First-principles data

Crystal; Symmetry; Theory; Enthalpy of formation [eV atom⁻¹]
FeRuCo6Ni6; Amm2; SevenNet-0 (machine-learned potential); 0.04
YZn2O6; P-31m; PBEsol; -1.06